When RhRe (Pmma, no. 51) is calculated with r2SCAN, the r.m.s. velocity on the Fermi surface is 6.34 10⁵ m/s, the plasma frequency along the a axis is 5.98 eV, the plasma frequency for light polarized along b is 6.76 eV and the ħω_p,c is 4.54 eV. We ran r2SCAN on Al2Th (P6/mmm, no. 191) and found that its r.m.s. velocity on the Fermi surface is 5.21 10⁵ m/s, its plasma frequency along the a axis is 2.28 eV, its plasma frequency for light polarized along b is 2.28 eV and its ħω_p,c is 1.94 eV. When AlFeTa (Cmcm, no. 63) is calculated with r2SCAN, the r.m.s. velocity on the Fermi surface is 1.57 10⁵ m/s, the plasma frequency along the a axis is 1.51 eV, the plasma frequency for light polarized along b is 1.83 eV and the ħω_p,c is 1.56 eV. When Al2Os3Mo (P-3m1, no. 164) is calculated with r2SCAN, the r.m.s. velocity on the Fermi surface is 3.37 10⁵ m/s, the plasma frequency along the a axis is 1.91 eV, the plasma frequency for light polarized along b is 1.91 eV and the ħω_p,c is 1.89 eV. We ran r2SCAN on TiTaAl2 (I4/mmm) and found that its r.m.s. velocity on the Fermi surface is 5.39 10⁵ m/s, its plasma frequency along the a axis is 5.03 eV, its plasma frequency for light polarized along b is 5.03 eV and its ħω_p,c is 5.05 eV. When Al3Ru3CoV (R-3m, no. 166) is calculated with r2SCAN, the r.m.s. velocity on the Fermi surface is 4.06 10⁵ m/s, the plasma frequency along the a axis is 3.97 eV, the plasma frequency for light polarized along b is 3.97 eV and the ħω_p,c is 3.96 eV. We ran r2SCAN on B20 NiSi (P213, no. 198) and found that its r.m.s. velocity on the Fermi surface is 3.48 10⁵ m/s, its plasma frequency along the a axis is 2.87 eV, its plasma frequency for light polarized along b is 2.87 eV and its ħω_p,c is 2.87 eV. We ran r2SCAN on AuBe5-type Ni5U and found that its r.m.s. velocity on the Fermi surface is 1.53 10⁵ m/s, its plasma frequency along the a axis is 1.83 eV, its plasma frequency for light polarized along b is 1.83 eV and its ħω_p,c is 1.83 eV. When Co3Fe2Mn (P-3m1, no. 164) is calculated with r2SCAN, the r.m.s. velocity on the Fermi surface is 7.57 10⁵ m/s, the plasma frequency along the a axis is 4.16 eV, the plasma frequency for light polarized along b is 4.16 eV and the ħω_p,c is 4.77 eV. When NiSi2 (Fm-3m, no. 225) is calculated with r2SCAN, the r.m.s. velocity on the Fermi surface is 7.34 10⁵ m/s, the plasma frequency along the a axis is 5.46 eV, the plasma frequency for light polarized along b is 5.46 eV and the ħω_p,c is 5.46 eV. We ran r2SCAN on Co2TaAl (Fm-3m) and found that its r.m.s. velocity on the Fermi surface is 5.16 10⁵ m/s, its plasma frequency along the a axis is 3.23 eV, its plasma frequency for light polarized along b is 3.23 eV and its ħω_p,c is 3.23 eV. We ran r2SCAN on LaNiSi (I41md) and found that its r.m.s. velocity on the Fermi surface is 2.66 10⁵ m/s, its plasma frequency along the a axis is 2.94 eV, its plasma frequency for light polarized along b is 2.94 eV and its ħω_p,c is 2.24 eV. We ran r2SCAN on B2 RhHf and found that its r.m.s. velocity on the Fermi surface is 6.22 10⁵ m/s, its plasma frequency along the a axis is 7.14 eV, its plasma frequency for light polarized along b is 7.14 eV and its ħω_p,c is 7.14 eV. We ran r2SCAN on Al3Ca (Pm-3m, no. 221) and found that its r.m.s. velocity on the Fermi surface is 10.08 10⁵ m/s, its plasma frequency along the a axis is 6.18 eV, its plasma frequency for light polarized along b is 6.18 eV and its ħω_p,c is 6.18 eV. We ran r2SCAN on Ir2ReMo (Pmm2, no. 25) and found that its r.m.s. velocity on the Fermi surface is 6.97 10⁵ m/s, its plasma frequency along the a axis is 6.89 eV, its plasma frequency for light polarized along b is 6.41 eV and its ħω_p,c is 5.46 eV. When TiVAl2 (I4/mmm) is calculated with r2SCAN, the r.m.s. velocity on the Fermi surface is 4.26 10⁵ m/s, the plasma frequency along the a axis is 3.71 eV, the plasma frequency for light polarized along b is 3.71 eV and the ħω_p,c is 3.84 eV. When CoFe2 (I4/mmm, no. 139) is calculated with r2SCAN, the r.m.s. velocity on the Fermi surface is 8.35 10⁵ m/s, the plasma frequency along the a axis is 6.80 eV, the plasma frequency for light polarized along b is 6.80 eV and the ħω_p,c is 6.66 eV. We ran r2SCAN on Co4Ca3Si4 (I-43m, no. 217) and found that its r.m.s. velocity on the Fermi surface is 2.18 10⁵ m/s.